{"formula": "monoclinic Na3Ti2ReO9", "sg": "#14", "case": "nonmagnetic calculation", "xc": "r2SCAN meta-GGA", "mass density [g/cm^3]": 5.02, "cohesive energy E_c [eV/atom]": 5.56}
{"formula": "hexagonal ordered Ge0.5Si0.5", "sg": "#186", "case": "temperature: 300, doping: 20", "xc": "r²SCAN's bands with HSE06's correction to the gap (with spin-orbit coupling)", "theoretical signed energy gap E_g including SOC (negative for overlapping bands) [eV]": 0.99}
{"formula": "cubic GdMgOsH6", "sg": "#216", "xc": "r2SCAN meta-GGA", "remark": "the magnetic order is undecided", "magnetic moment [μB per atom]": 0.00}
{"formula": "ThOTe", "sg": "P4/nmm", "xc": "r²SCAN with independent particles and HSE06's gap", "difference in optical absorption threshold between polarizations [eV]": 1.07}
{"formula": "Os3Ge7", "sg": "Im-3m", "xc": "r2SCAN meta-GGA", "enthalpy of formation [eV/atom]": 0.01}
{"formula": "AcNbO3", "sg": "Pm-3m", "xc": "r2SCAN meta-GGA", "V/N [Å^3/atom]": 13.9}
{"formula": "cubic Dy4Rh3Pd2Bi4", "sg": "#215", "xc": "r2SCAN meta-GGA", "remark": "4f moments left out", "magnetic moment [μB per atom]": 0.00}
{"formula": "BaCaF6", "sg": "P2/m", "xc": "HSE06 hybrid DFT", "theoretical min. direct gap [eV]": 2.36}